Simulation summary

| crystal | space group | experiment | method | result |
|---|---|---|---|---|
| Ba1 Cd1 Li4 | No. 166 | - | r2SCAN+rVV10 | density ρ 2.72 g/cc; cohesion energy 1.75 eV atom⁻¹ |
| Ir1 La2 Ni1 Si6 | No. 99 | - | r2SCAN+rVV10 | density ρ 6.65 g/cc; signed distance to the hull of all other phases (positive above) 3 meV atom⁻¹; cohesion energy 5.78 eV atom⁻¹; DOS at E_F 0.30 per eV per atom |
| H1 K2 Nb1 O4 | No. 8 | - | r2SCAN | density ρ 3.55 g/cc; signed distance to the hull of all other phases (positive above) 9 meV atom⁻¹; cohesion energy 5.00 eV atom⁻¹ |
| Al2 Mn1 | No. 139 | - | r2SCAN | density ρ 4.19 g/cc; signed distance to the hull of all other phases (positive above) 63 meV atom⁻¹; DOS at E_F 0.35 per eV per atom |
| Ir1 Pt1 Ra4 | No. 166 | - | r2SCAN | density ρ 7.51 g/cc; cohesion energy 3.44 eV atom⁻¹; DOS at E_F 0.506 per eV per atom |
| Cl1 La3 O8 Si2 | No. 15 | - | r2SCAN | density ρ 5.08 g/cc; signed distance to the hull of all other phases (positive above) -11 meV atom⁻¹; cohesion energy 6.73 eV atom⁻¹ |
| Ir4 Mg1 Rh4 | No. 139 | - | r2SCAN | density ρ 15.62 g/cc; signed distance to the hull of all other phases (positive above) 91 meV atom⁻¹; cohesion energy 5.84 eV atom⁻¹; DOS at E_F 1.22 per eV per atom |
| B2 C1 Ir2 Th1 | No. 139 | - | r2SCAN | density ρ 13.89 g/cc; signed distance to the hull of all other phases (positive above) -64 meV atom⁻¹; cohesion energy 7.44 eV atom⁻¹; DOS at E_F 0.20 per eV per atom |
| sodium hydride (NaH) | No. 216 | NaH (Fm-3m): density 1.39 g/cm³ (relative density), cohesive energy 91.7 kcal/mol (atomization energy per formula unit) | r2SCAN+rVV10 | density ρ 1.15 g/cc; signed distance to the hull of all other phases (positive above) 77 meV atom⁻¹; cohesion energy 1.96 eV atom⁻¹ |
| Ca1 O8 Ta2 Th1 | No. 5 | - | r2SCAN | density ρ 8.13 g/cc; signed distance to the hull of all other phases (positive above) 29 meV atom⁻¹; cohesion energy 7.38 eV atom⁻¹ |
| phenakite-type lithium zinc orthophosphate | - | - | r2SCAN+rVV10 | density ρ 3.45 g/cc; signed distance to the hull of all other phases (positive above) -20 meV atom⁻¹; cohesion energy 4.97 eV atom⁻¹ |
| LiMg2CoO4 | Cmmm | - | r2SCAN+rVV10 | density ρ 4.33 g/cc; signed distance to the hull of all other phases (positive above) 10 meV atom⁻¹; cohesion energy 5.11 eV atom⁻¹ |
| NiHf2S4 | Cm | - | r2SCAN+rVV10 | density ρ 6.91 g/cc; signed distance to the hull of all other phases (positive above) 0 meV atom⁻¹; cohesion energy 5.92 eV atom⁻¹ |
| Li2 Si1 | No. 166 | Li2 Si1 (C2/m): density 1.364 g/cm³ | r2SCAN | density ρ 1.39 g/cc; signed distance to the hull of all other phases (positive above) 37 meV atom⁻¹; cohesion energy 2.84 eV atom⁻¹; DOS at E_F 0.17 per eV per atom |
| chalcopyrite magnesium germanium diphosphide | - | MgGeP2 (sphalerite, F-43m): density 2.92 g/cm³ (298 K, X-ray) | r2SCAN | density ρ 2.99 g/cc; cohesion energy 3.49 eV atom⁻¹ |
| Ba2 Hf1 Se2 Te2 | No. 62 | - | r2SCAN+rVV10 | density ρ 5.76 g/cc; signed distance to the hull of all other phases (positive above) 131 meV atom⁻¹; cohesion energy 4.84 eV atom⁻¹ |